First-principles data

We ran r2SCAN+rVV10 on the band of the C-H stretch of CH bonded to two C and Hf (5 modes per cell) at the reacting site after the step N-H* + HfCp(NMe2)3 → N-Hf(C5H5)(NMe2)2* + HNMe2 on β-Si3N4(0001) surface terminated with 6.0 NH2 and 6.0 NH per nm² (1.5 nm² supercell) (remark: the product may have lower forms) and found that its avg. bond length (stretching bonds) is 1.081 angstrom and its longitudinal interatomic force constant (Cartesian IFC) of the bond is 33.5 eV/Å². We ran rev-vdW-DF2//r2SCAN+rVV10 on the etch step (*Si)2(*SiF)GeF + HF(g) → (*Si)2GeF2 + *SiHF (HF breaking the Ge-Si dimer bond; Ge in place of the reacting Si atom) on Si(100)-(2×1):F with one F on each dimer atom (surface unit cell of 1.18 nm²) (remark: r2SCAN+rVV10 missed its lab check on barriers) and found that its activation energy from the adsorbed state is 1.47 eV, its TS energy relative to separated reactants is 1.09 eV and its reverse activation energy is 1.72 eV. We ran optB88-vdW//rev-vdW-DF2 on the reaction Ni(tmeda)Cl2(g) + [Al(CH3)3]2(g) → Ni(s) + 2 Al(CH3)2Cl(g) + tmeda(g) + C2H2(g) + 2 H2(g) (tmeda: tetramethylethylenediamine) (remark: this method missed its lab check, putting depositions too far uphill) and found that its electronic energy of reaction is 2.38 eV, its reaction Gibbs energy at 200 °C with all gaseous species at partial pressures of 1 bar is -1.15 eV, its reaction Gibbs energy at 300 °C with all gaseous species at partial pressures of 1 bar is -1.77 eV and its reaction Gibbs energy at 400 °C with all gaseous species at partial pressures of 1 bar is -2.39 eV. We ran transition-state theory on optB88-vdW//r2SCAN+rVV10 on the reaction O-H* + Ru(tmm)(CO)3 → O-Ru(CO)3(tmm·H)* (Ru(tmm)(CO)3 = tricarbonyl(trimethylenemethane)ruthenium) on amorphous Al2O3 with 7.2×10¹⁴ OH/cm² (cell footprint 1.11 nm², gas pressure set to 10 Pa) (remark: r2SCAN+rVV10 missed its lab check on sticking probabilities; a lower path may exist; one patch of a glass that a learned potential made; the slab has a lower form; with estimated vibrations) and found that its lg(k/s⁻¹) for the reaction starting from the adsorbed state, 250 °C is 3.4.